Within r2SCAN+U, rhombohedral CdGe₂O₆V (space group No. 146) is found to have a volume of 10.7 Å³ per atom.
monoclinic Bi₂Cs₃Cu₃S₆ (space group No. 14) was studied in r2SCANh, where its net magnetic moment equals 0.00 μB per atom.
hexagonal CCr₂N(202̄1) (space group No. 194) was studied in DFT (r2SCAN), where its surface energy equals 1.98 J/m².
Within DFT (r2SCAN), tetragonal BeMgSi₂ (space group No. 137) is found to have a shear modulus of 44.5 GPa and a Young's modulus of 112 GPa.
Within DFT (r2SCAN), cubic Ru₂TaV (space group No. 225) is found to have a volume of 14.8 Å³ per atom.
orthorhombic CFe₇Ta (space group No. 65) was studied in DFT (r2SCAN), where its bulk modulus equals 172 GPa.
Within DFT (r2SCAN), trigonal O₂ScZn (space group No. 156) is found to have a formation energy of -2.73 eV per atom.
Within DFT (r2SCAN), monoclinic Ta₃Te₅ (space group No. 11) is found to have a density of 8.26 g/cm³, an energy above competing phases of 41 meV/atom, a cohesive energy of 4.78 eV/atom and a states at Fermi level of 0.43 per eV per atom.
NiHf2O6 (space group P212121) was studied in r2SCAN+U, where its theoretical least direct gap equals 1.79 eV.
Within r2SCAN+U, tetragonal LiNi₂O₅P (space group No. 109) is found to have a largest altermagnetic splitting of 0.49 eV, a mean altermagnetic splitting of 0.093 eV and a lead of the best altermagnetic order over the best other of 2.1 meV per magnetic atom.
monoclinic BiO₅Y₂ (space group No. 14) was studied in r2SCAN+rVV10, where its formation energy equals -2.90 eV per atom.
Within r2SCAN+U+rVV10, monoclinic O₄SbSeV (space group No. 3) is found to have a density of 5.16 g/cm³ and an energy above competing phases of 85 meV/atom.
Within DFT-PBEsol, orthorhombic La₃N₄Ni₂Sr (space group No. 38) is found to have a net magnetic moment of 0.00 μB per atom.
monoclinic RuSe₆Sn₂ (space group No. 11) was studied in DFT (r2SCAN), where its formation energy equals -0.41 eV per atom.
tetragonal Ga₃Si₂Ti (space group No. 127) was studied in DFT (r2SCAN), where its volume equals 16.7 Å³ per atom.
Within r2SCAN+rVV10, monoclinic As₄Te₄ (space group No. 15) (spin-unpolarized) is found to have a formation energy of 0.07 eV per atom.